Simulation summary

Task: estimate the r²SCAN-L result for 21H-carborundum (+1.5% (0001) biaxial strain).
Answer: calculated smallest direct gap 3.006 eV
As measured, unstrained SiC (3C, F-43m) has a smallest direct gap of 6.0 eV (298 K).

Q: What does DFT-PBEsol give for monoclinic Zr₂HfBa₃As₆ (C2/m) (remark: without LO-TO splitting)?
A: The top optical phonon is 196 cm⁻¹.

Q: What does DFT-PBEsol give for rhombohedral Ni₆Ir (R-3m)?
A: The density of states within about 0.2 eV of the Fermi level is 1.766 states/eV per atom, the spin polarisation near the Fermi level is -55.69 % and the largest spin moment on one atom is 0.664 μB.

Task: estimate the hybrid DFT (HSE06) result for rhombohedral SnU (R-3m) (+1.6% uniaxial deformation along [0001]) (remark: doubtful: it relaxed to a cell whose proportions differ from the given one's by over 8%).
Answer: density of states within about 0.2 eV of the Fermi level 0.578 states/eV per atom, spin polarisation near the Fermi level 4.01 %, largest spin moment on one atom 2.043 μB, energy relative to the unstrained cell 3.118 meV/atom and uniaxial stress, positive in tension 2.354 GPa

Q: What does DFT-PBEsol give for tetragonal MnGe₂ (P4/mmm) (in the ferromagnetic phase)?
A: The net moment is 0.2 μB per atom.

Q: What does HSE06+D3 give for monoclinic C₂H₆Zn (P2₁/c) (under an applied pressure of 6 GPa)?
A: The longest distance from Zn to its first shell of neighbours is 1.925 Å and the change in volume is -27.18 %.

Q: What does DFT-PBEsol give for tetragonal VNa₂RbO₄ (I-42m)?
A: The energy of formation is -2.2 eV per atom.

Task: estimate the DFT-PBEsol result for orthorhombic ZrNb₄B₆ (Cmmm).
Answer: energy of formation -0.9 eV per atom

Task: estimate the DFT (r2SCAN) result for YSb2O4Cl (P4/mmm).
Answer: bulk modulus 84 GPa

Q: What does DFT-PBEsol give for orthorhombic Sn₂PtCu₄Ag (Pmm2) (lattice fixed to that of AgCu₄NiSn₂)?
A: The density of states within about 0.2 eV of the Fermi level is 0.293 states/eV per atom.

Task: estimate the PBEsol+D3(BJ)-ATM result for hexagonal AlNb₂N (P6₃/mmc) (+2.4% biaxial strain parallel to (10-10), zero out-of-plane strain).
Answer: density of states within about 0.2 eV of the Fermi level 0.303 states/eV per atom

Q: What does DFT (r2SCAN) give for orthorhombic Ag₂SiTe₃ (Imm2) (-0.75% uniaxial deformation along [100])?
A: The calculated band gap is 0.0 eV.

Task: estimate the revTPSS result for monoclinic BiSnS (C2/m).
Answer: density of states within about 0.2 eV of the Fermi level 0.233 states/eV per atom

Q: What does DFT (r2SCAN) give for monoclinic Ga₆SbN₂As₅ (Cm)?
A: The energy of formation is -0.1 eV per atom.

Q: What does SCAN+rVV10 give for tetragonal SnAg₂La₅ (I4/mcm) (remark: doubtful: it includes the strain energy of another functional's geometry)?
A: The energy of formation is -0.4 eV per atom.

Q: What does DFT (LDA) give for GeH3Cl (Cmc21) (-2% biaxial strain in the (001) plane)?
A: The mean electron mass is 0.53 electron masses.